Formula; Space group; Case; Method; Density of states within about 0.4 eV of the Fermi level [states/eV per atom]
La2RhAu3Zn4; P-4m2, tetragonal; neutral Rh_Au defect (4-fold site), cell size N_atoms = 30; HISS; 0.433